The reaction O-H* + Ru(C6H6)(chd) → O-Ru(C6H6)(chd·H)* (Ru(C6H6)(chd) = (benzene)(1,3-cyclohexadiene)ruthenium) on methylated amorphous SiO2 as a model for SiOCH, with 2.8 Si–CH3 nm⁻² and 1.4 OH nm⁻² (1.45 nm² cell) was studied in ωB97M-V//r²SCAN+rVV10 (remark: r2SCAN+rVV10 missed its lab check on barriers; a lower path may exist; one patch of a glass that a learned potential made; the slab may have a lower form), where its energy barrier with respect to the adsorbed state equals 1.04 eV and its TS energy relative to separated reactants equals 0.13 eV. The etch step (*Si)(*SiH)2SiCl + HCl(g) → (*Si)(*SiH)SiCl2 + *SiH2 (HCl breaking the Si-Si chain bond) on Si(110):H (1 H per top Si) (1.25 nm² cell) was studied in rev-vdW-DF2//r²SCAN+rVV10 (remark: r2SCAN+rVV10 missed its lab check on barriers), where its reaction barrier measured from the adsorbed initial state equals 1.90 eV, its barrier height relative to the separated reactants equals 1.70 eV and its E_a (reverse) equals 0.87 eV. The reaction Ru(chd)(CO)3 → Ru(chd)(CO)2* + CO (Ru(chd)(CO)3 = tricarbonyl(1,3-cyclohexadiene)ruthenium) on amorphous Si3N4 with 4.3×10¹⁴ cm⁻² NH2 and 4.3×10¹⁴ cm⁻² NH (1.16 nm² cell) was studied in rev-vdW-DF2//r²SCAN+rVV10 (remark: r2SCAN+rVV10 missed its lab check on barriers; its edge-sharing tetrahedra may be unusually reactive; one patch of a glass that a learned potential made; the slab has a lower form), where its energy barrier with respect to the adsorbed state equals 1.58 eV and its TS energy relative to separated reactants equals 0.89 eV. The etch step (*Ge)SiF3 + *Ge-F → *Ge + *Ge + SiF4(g) (SiF4 leaving, with a neighbour's F; once the site has reacted with 2 F2) on Si0.5Ge0.5(100)(2×1) with one F per dimer atom (at a site where one Si atom starts bonded to F at 1.56, F at 1.59, F at 1.59, Ge at 2.36 Å, 1.22 nm² cell) was studied in r²SCAN+rVV10 (remark: this method missed its lab check on barriers; one random arrangement of the alloy), where its activation energy E_a equals 0.60 eV and its reverse activation barrier relative to the adsorbed products equals 1.32 eV.